{"formula": "K3BP2", "sg": "No. 15", "xc": "r2SCAN+D3(BJ)", "remark": "doubtful: it includes the strain energy of another functional's geometry", "ΔEf [eV atom⁻¹]": -0.6}
{"formula": "GaAl3P3As", "sg": "P3m1", "case": "(11-20) surface, 5.8 Å film", "xc": "GGA-PBEsol", "conduction band minimum below the vacuum level [eV]": 4.6}
{"formula": "(010)-oriented Sc3AsTe2 surface", "sg": "No. 15", "case": "slab thickness = 6.0 Å", "xc": "HSE", "computed Eg [eV]": 0.0}
{"formula": "AgHgF6", "sg": "No. 2", "case": "neutral mercury vacancy (V_Hg), 32 atoms per supercell", "xc": "GGA-PBEsol", "average DOS within approximately ±0.4 eV of the Fermi level [states/eV per atom]": 0.482}
{"formula": "Ta6SnPb", "sg": "No. 210", "xc": "HSE", "computed Eg [eV]": 0.0}
{"formula": "Ag2Al2SSe3", "sg": "No. 5", "xc": "GGA-PBEsol", "ΔEf [eV atom⁻¹]": -0.6}
{"formula": "(11-20)-oriented Au3Cu surface", "sg": "No. 166", "case": "slab thickness = 4.3 Å", "xc": "HSE", "average DOS within approximately ±0.2 eV of the Fermi level [states/eV per atom]": 0.234}
{"formula": "Bi6WO12", "sg": "No. 148", "case": "hydrogen at the oxygen position (H_O) (next to 1 W), sublattice concentration 1/24", "xc": "r²SCAN", "remark": "doubtful: a label or description may not fit the structure that was computed", "average nearest-neighbor distance at the doped site [angstrom]": 2.082}
{"formula": "Sc3HfAl8", "sg": "Cm", "case": "neutral Hf-on-Sc antisite (next to 12 Al and 4 Sc), 36-atom cell", "xc": "r²SCAN", "mean radial displacement of the defect's first coordination shell (positive outward) [angstrom]": -0.015, "max. displacement of host atoms [angstrom]": 0.019}
{"formula": "Sc3As2S", "sg": "P-3m1", "case": "(10-10) surface, 6.5 Å film", "xc": "GGA-PBEsol", "average DOS within approximately ±0.2 eV of the Fermi level [states/eV per atom]": 0.957}
{"formula": "B5As3Sb2", "sg": "No. 5", "xc": "LDA (VWN)", "computed width of the largest electronic gap close to EF [eV]": 0.974, "computed occupied-unoccupied gap [eV]": 0.974}
{"formula": "Sc3InS6", "sg": "R3", "xc": "DFT-LDA", "remark": "doubtful: it includes the strain energy of another functional's geometry", "ΔEf [eV atom⁻¹]": -1.7}
{"formula": "In2Ga2BAs5", "sg": "I-4m2", "case": "P substituting for As (next to 4 Ga), 1 in 25", "xc": "PET-MAD-S 1.6 (machine-learned potential)", "substitution energy E_sub [eV]": -0.1}
{"formula": "Ti2GaN", "sg": "P63/mmc", "case": "Hg substituting for Ga, 1 in 8", "xc": "GGA-PBEsol", "average DOS within approximately ±0.4 eV of the Fermi level [states/eV per atom]": 0.434}
{"formula": "(100)-oriented orthorhombic perovskite SmRhO3 surface", "case": "slab thickness = 11.4 Å", "xc": "GGA-PBEsol", "mean distance to the closest neighbouring atom [angstrom]": 2.052, "vertical distance between the film's topmost and bottommost nuclei [angstrom]": 10.54, "shortest interatomic distance [angstrom]": 1.936}
{"formula": "Ti2TaMn", "sg": "No. 123", "xc": "r²SCAN", "ΔEf [eV atom⁻¹]": 0.0}